Simulation summary

| Compound | Space group | Case | Method | Remark | Result |
|---|---|---|---|---|---|
| TiO2 in the rutile structure with Y on 2 of the Ti sites and 1 O site left vacant in 8 formula units | - | lowest-energy config. found, fully strained (101) epi film on RuO2, SG P1, ideal rutile a, b, c axes | GGA-PBEsol | not checked against measurements; the rutile cell is partly reconstructed | a-axis length 4.644 angstrom; unit-cell dimension b 4.475 angstrom; lattice constant c 3.213 angstrom; volume per f.u. 33.00 Å^3; maximum deviation from 90° of the angles between lattice vectors 7.4 degrees |
| adsorbate-free Si(100) with buckled Si-Si dimers in a p(2×2) arrangement | - | surface Si atom (bonded to 3 Si, and to F of the adsorbate; 0.4 Å below the adsorbate-free surface's top heavy atom) beside intact adsorbed TaF5, θ = 0.85 nm⁻² | r²SCAN+rVV10 | partly dissociated, with a bond stretched by over 18% | minimum bond distance r_min(Si–Si) 2.35 angstrom; maximum Si–Si bond length 2.37 angstrom; surface–adsorbate Si–F bond length 1.71 angstrom |
| unmodified (10-10) surface of B4-type (wurtzite) ZnO | - | reaction Zn* + 2 HCl(g) + 2 PEt3(g) → Zn vacancy holding 2 H + ZnCl2(PEt3)2(g) at a top Zn atom (originally bonded to 3 O), 1.34 nm² surface cell | RPBE//r²SCAN+rVV10 | not checked against measurements | total reaction energy per atom removed -2.82 eV |
| ZrO2 (polar orthorhombic Pca2₁) doped with Lu on 6.25% of the cation sublattice and charge-balanced by vacancies on 1.56% of O sites | - | (111) film, 0% biaxial strain, Zr30Lu2O63 SQS cell, single domain, axis 1 = long axis, axis 3 ∥ P (fluorite reference) | GGA-PBEsol | not checked against measurements | elastic modulus C44 76 GPa; elastic modulus C55 74 GPa; elastic modulus C66 108 GPa |
| a-Ga2O3 | - | O atom (bonded to 3 Ga; 3.01 Å from the defect) at interstitial H (charge -1; as H on metal; nearest metals Ga at 1.6 Å, Ga at 2.4 Å, Ga at 2.6 Å, Ga at 2.9 Å and Ga at 2.9 Å) | r²SCAN | such values missed their lab check; a learned potential made the glass; the structure isn't a minimum in HSE06; usually not the lowest form at this charge | electric quadrupole coupling constant C_Q of the O-17 nucleus 5.77 MHz; EFG tensor asymmetry 0.80 |
| gaseous Ga(NMe2)3⁻ | - | doublet, anion of: tris(dimethylamido)gallium | ωB97X-D3(BJ) | - | Ga partial atomic charge (Hirshfeld) 0.22 e; sum of Hirshfeld atomic charges within each NMe2 ligand -0.41 e; net Hirshfeld spin population at the Ga site 0.62; Hirshfeld spin population per dimethylamido ligand 0.13 |
| the aqueous cleavage of the Si-Si bond of SiH2-SiH2 in the ring SiH2(SiH2)5 (a cluster model of amorphous silicon) by water | - | 3 further explicit waters, in pure water, associative path | LC-ωPBE-D3(BJ)/SMD//B3LYP-D4 | this method missed its lab check | relative Gibbs energy of the pre-reactive complex (25 °C, separated reactants as zero) 20.9 kJ/mol; free-energy difference at 25 °C (first intermediate, an adduct, minus separated reactants) 122.6 kJ/mol; relative Gibbs energy of TS2 (Si-Si cleavage, 25 °C, separated reactants = 0) 139.6 kJ/mol; free energy of intermediate 2, with the bond cleaved and a new group on the centre, relative to the isolated reactants at 25 °C 123.1 kJ/mol; Gibbs free energy change from the separated reactants to the product complex at 25 °C -27.5 kJ/mol |
| one H2O molecule on free-standing monolayer h-BN with a triangular nine-atom hole (six B and three N) whose 9 rim atoms each carry one H | - | in its physisorption well on the way in | r²SCAN+rVV10 | - | center-of-mass distance from the midplane of the sheet 0.95 angstrom; radial distance of the mass center from the surface normal through the defect center 0.76 angstrom; angle between the line from the molecule's O to the mean of its H and the normal that points away from the sheet 62 degrees; net Bader charge on the molecule -0.02 e; d_min(H_mol–N_sheet) 2.11 angstrom; shortest distance from the molecule's H to the sheet's H 2.03 Å |
| gaseous AlH2(NEtMe) | - | name: (ethylmethylamido)dihydridoaluminium | ωB97X-D3(BJ) | - | zero-point energy 3.408 eV |
| reactant complex of the gas-phase abstraction Rh(acac)3 + OH → Rh(CH3C(O)CHC(CH2)O)(acac)2 + H2O | - | doublet; acac: acetylacetonate | PW6B95-D3(BJ)//ωB97X-D3(BJ) | not checked against measurements | relative enthalpy ΔH at 298 K (isolated reactants taken as zero) -45.0 kJ/mol |
| antipolar Pbca phase of HfO2 with Mg substituted on 3.12% of the cation sites and 1.56% of the O sites vacant for charge compensation | - | lattice-matched to the polar phase's (001) plane under -3% biaxial strain, own minimum-energy orientation, cation disorder from a single Hf31MgO63 SQS | r²SCAN+rVV10 | not checked against measurements | shortest pseudocubic lattice parameter 4.865 angstrom; intermediate axis length of the pseudocubic unit cell 5.066 angstrom; longest edge of the pseudocubic cell 5.261 angstrom |
| the reaction NH2NH* → NHNH* + H* on Mo(110) | - | - | r²SCAN+rVV10//rev-vdW-DF2 | the same calculation in rev-vdW-DF2 missed its lab check | activation energy (Ea) relative to the adsorbed reactant state 1.00 eV |
| monoclinic HfO2 | - | calcium–nitrogen complex (Ca_Hf–N_O), charge state +1, 3-fold coordinated O site, C1 symmetry | PBEsol at r²SCAN's lattice | - | N-O bond distance at the defect site 1.268 angstrom |
| a-In2O3 | - | O atom (neighbours In at 2.09 Å (which has 4 O), In at 2.19 Å (5 O), In at 2.37 Å (6 O), In at 2.46 Å (6 O); 2.35 Å from the defect) at an O vacancy (charge +1; the missing O was bonded to 4 In; nearest metals In at 2.0 Å, In at 2.2 Å, In at 2.3 Å, In at 2.7 Å and In at 3.4 Å) | HSE06 on r²SCAN geometries | not checked against measurements; a learned potential made the glass; it may ionize in a larger cell; this form is never the stable one in HSE06 | ¹⁷O a_iso -39.0 MHz; ¹⁷O hyperfine coupling Axx (smallest-magnitude principal value) -30.1 MHz; intermediate-magnitude principal value of the ¹⁷O hyperfine tensor -30.2 MHz; ¹⁷O hyperfine principal value (largest in magnitude) -56.8 MHz |
| isolated Sb atom on free-standing monolayer 1H-MoS2 with one Re-for-Mo substitution | - | at the saddle point for penetration through the sheet | r²SCAN+rVV10 | - | vertical distance from the sheet midplane 0.28 angstrom; net atomic charge of Sb from Bader analysis 0.79 e; m_Hirshfeld(Sb) 0.04 μB; total magnetic moment 0 μB; shortest Sb-S distance 2.36 angstrom; shortest Sb-Re distance 2.49 angstrom |
| clean TiSi2(001) with the C54 structure | - | tricarbonyl(trimethylenemethane)ruthenium adsorbed on a full inhibitor layer of bis(dimethylamino)dimethylsilane (bound by SiMe2(NMe2)2 → SiC4H12N* + C2H6N*; 1.3 per nm²), less one molecule per cell,, 1.57 nm² supercell | transition-state theory on r²SCAN+rVV10 | not checked against measurements; the slab has a lower form; with estimated vibrations | Arrhenius E_des for intact molecular desorption at 250 °C 2.09 eV; log₁₀ of the Arrhenius prefactor for desorption of the intact molecule, in s⁻¹, at 250 °C 19.2; decadic logarithm of the molecular desorption rate constant in s⁻¹ at 150 °C -5.7; decadic logarithm of the molecular desorption rate constant in s⁻¹ at 250 °C -1.0; decadic logarithm of the molecular desorption rate constant in s⁻¹ at 350 °C 2.3 |
| (101) surface of α-cristobalite SiO2 with 4.9 Si–H bonds per nm² | - | MoCl5 adsorbed, 1.63 nm² supercell | r²SCAN+rVV10 | not checked against measurements | molecular ΔE_ads (negative for binding) -0.46 eV |
| rock salt Al0.75Sc0.25N with Y on 4.17% of the cation sites | - | stress-free, one quasi-random Al34Sc12Y2N48 cell | r²SCAN | not checked against measurements | cell length a 4.222 angstrom |
| gas-phase ion-pair dissociation e⁻ + SnH(NH2) → Sn(NH2)⁺ + H⁻ + e⁻ | - | - | r²SCAN-D4//ωB97X-D3(BJ) | not checked against measurements | thermodynamic threshold energy at 0 K 8.66 eV |
| bare Ru(0001) vs. methylated amorphous SiO2 standing in for SiOCH, σ(Si-CH3) = 2.8 nm⁻², σ(OH) = 1.4 nm⁻² | - | initial uptake of tricarbonyl(2,3-dimethylbutadiene)ruthenium after the inhibitor (dimethylamino)trimethylsilane (100 Pa; a layer with a one-molecule gap in each cell wherever it stays, which leaves SiOCH with none), precursor partial pressure 10 Pa | transition-state theory on r²SCAN+rVV10 (no better than guessing on published processes) | this method missed its lab check on sticking probabilities; first steps on ideal surfaces, not a film's selectivity; one patch of a glass that a learned potential made; the limits are for a further step that takes 1 s or no time; the slab may have a lower form; this approach missed its lab check on selectivity; uptake on Ru(0001) may be too high; uptake on SiOCH may be too low | lower limit of log10 r_uptake(Ru(0001)) − log10 r_uptake(SiOCH) at 250 °C 12.0; lower limit of log10 r_uptake(Ru(0001)) − log10 r_uptake(SiOCH) at 350 °C 11.1; upper bound of log_10(r_Ru(0001)/r_SiOCH), r = uptake rate, at 250 °C 13.6; upper bound of log_10(r_Ru(0001)/r_SiOCH), r = uptake rate, at 350 °C 13.7 |
| C | Fd-3m, cubic | tensile axis ∥ [100], all other σij = 0 | r²SCAN | - | lateral strain ε_lat normal to the plane containing the load axis and [010] at 15% longitudinal tensile strain -0.3 %; lateral strain ε_lat normal to the plane containing the load axis and [010] at 17.5% longitudinal tensile strain -0.2 %; lateral strain ε_lat normal to the plane containing the load axis and [010] at 20% longitudinal tensile strain 0.1 %; lateral strain ε_lat normal to the plane containing the load axis and [010] at 22.5% longitudinal tensile strain 0.4 %; lateral strain ε_lat normal to the plane containing the load axis and [010] at 25% longitudinal tensile strain 0.7 %; lateral strain ε_lat normal to the plane containing the load axis and [010] at 27.5% longitudinal tensile strain 1.1 % |
| a-InGaZnO4 | - | O atom (bonded to 1 In and 2 Ga; 3.89 Å from the defect) at interstitial H (charge +1; as a hydroxyl; nearest metals Ga at 2.4 Å, Zn at 2.4 Å, Zn at 2.5 Å, Zn at 2.8 Å and Ga at 2.9 Å) | HSE06 on r²SCAN geometries | such values missed their lab check; a learned potential made the glass | electric quadrupole coupling constant C_Q of the O-17 nucleus -4.09 MHz |
| wurtzite GaN | - | hydrogen interstitial defect, q = +1, defect density 1×10²⁰ cm⁻³, without phonon-carrier scattering | HSE06 (partly with r²SCAN force constants) + T-matrix and Boltzmann transport | the same calculation in r2SCAN missed its lab check on dopants that give free carriers; the defect's scattering is probably a little low; rough, as an atom is too loosely held to be harmonic | average rate of phonon scattering by defects at 1 THz from bond-stiffness changes alone 0.63 ns⁻¹; average rate of phonon scattering by defects at 1.5 THz from bond-stiffness changes alone 4.7 ns⁻¹; average rate of phonon scattering by defects at 2 THz from bond-stiffness changes alone 28 ns⁻¹; average rate of phonon scattering by defects at 3 THz from bond-stiffness changes alone 180 ns⁻¹; average rate of phonon scattering by defects at 4 THz from bond-stiffness changes alone 76 ns⁻¹; average rate of phonon scattering by defects at 6 THz from bond-stiffness changes alone 57 ns⁻¹ |
| Re | P63/mmc, hexagonal | Te solute atom at an Re lattice site near the I2 SF on (0001) | PBEsol on r²SCAN geometries | not checked against measurements; the reference site may not be converged | segregation energy at the site closest to the fault plane (negative = bound) 0.060 eV; E_seg at the most stable site near the fault, negative for binding -0.102 eV |